Computed values

At the r2SCAN meta-GGA level, SrCaPtAl (space group R3m) shows an electronic density of states near the Fermi level (within about 0.2 eV) of 0.718 states/eV per atom and a Fermi velocity averaged over the Fermi surface of 4.635 10⁵ m/s. According to r2SCAN+rVV10, a freestanding sheet of MnAlTe<sub>4</sub> (space group P2/m) (1 monolayer) (remark: doubtful) has an electronic density of states near the Fermi level (within about 0.2 eV) of 0.360 states/eV per atom. According to r2SCAN meta-GGA, a (11-20)-oriented MoRu<sub>7</sub> surface (space group P-6m2) (5.4 Å slab) has an electronic density of states near the Fermi level (within about 0.2 eV) of 1.328 states/eV per atom. According to DFT-LDA, a (001)-oriented NiAu surface (space group P4/nmm) (13.9 Å slab) has an electronic density of states near the Fermi level (within about 0.2 eV) of 1.109 states/eV per atom, a DOS spin polarization near E<sub>F</sub> of -57.62 %, a highest spin moment of any atom of 0.456 μ_B, a magnetocrystalline anisotropy per atom (positive favours an easy axis over an easy plane) of 0.157 meV per atom, a MAE per unit area of the film (positive for easy axis) of 2.575 mJ/m² and a local orbital moment on the most magnetic species of 0.046 μ_B. According to r2SCAN meta-GGA, a (100)-oriented Ag<sub>2</sub>Te<sub>2</sub>Se surface (space group C2/m) (3.5 Å slab) has an electronic density of states near the Fermi level (within about 0.2 eV) of 0.590 states/eV per atom. At the HSE06 hybrid DFT level, a (010)-oriented RuRh<sub>2</sub>Co<sub>2</sub>Al<sub>5</sub> surface (space group Cm) (8.2 Å slab) shows an electronic density of states near the Fermi level (within about 0.2 eV) of 0.329 states/eV per atom. At the HISS level, a (001)-oriented La<sub>2</sub>Rh<sub>2</sub>Zn surface (space group C2/c) (11.5 Å slab) shows an electronic density of states near the Fermi level (within about 0.2 eV) of 0.492 states/eV per atom. According to HSE06 hybrid DFT, a (111)-oriented NbMo surface (space group Fd-3m) (11.1 Å slab) (remark: doubtful) has an electronic density of states near the Fermi level (within about 0.2 eV) of 0.623 states/eV per atom. At the r2SCAN+rVV10 level, PtHg (space group P4/mmm) shows an electronic density of states near the Fermi level (within about 0.2 eV) of 0.248 states/eV per atom and a Fermi velocity averaged over the Fermi surface of 11.21 10⁵ m/s. According to r2SCAN meta-GGA, a (11-20)-oriented HfMoN<sub>2</sub> surface (space group P-6m2) (4.4 Å slab) has an electronic density of states near the Fermi level (within about 0.2 eV) of 0.679 states/eV per atom. According to HSE03, SrMgPd<sub>2</sub> (space group R-3m) has an electronic density of states near the Fermi level (within about 0.2 eV) of 0.353 states/eV per atom and a Fermi velocity averaged over the Fermi surface of 7.372 10⁵ m/s. At the LDA+SOC level, a (001)-oriented Hf<sub>2</sub>N surface (space group Pnnm) (4.8 Å slab) shows an electronic density of states near the Fermi level (within about 0.2 eV) of 0.888 states/eV per atom. According to HSE06 hybrid DFT, the (001) surface of VAl12 (space group Im-3) (3.8 Å film) has an electronic density of states near the Fermi level (within about 0.2 eV) of 0.246 states/eV per atom and a highest spin moment of any atom of 2.613 μ_B. According to MGGAC, a (100)-oriented LaIrAl<sub>3</sub> surface (space group I4mm) (4.3 Å slab) has an electronic density of states near the Fermi level (within about 0.2 eV) of 0.433 states/eV per atom. According to DFT (PBEsol), a (111)-oriented Sc<sub>6</sub>Al<sub>2</sub>O surface (space group Fm-3m) (15.2 Å slab) has an electronic density of states near the Fermi level (within about 0.2 eV) of 1.118 states/eV per atom. At the DFT-LDA level, a (001)-oriented NbMo<sub>2</sub> surface (space group I4/mmm) (4.8 Å slab) shows an electronic density of states near the Fermi level (within about 0.2 eV) of 2.142 states/eV per atom.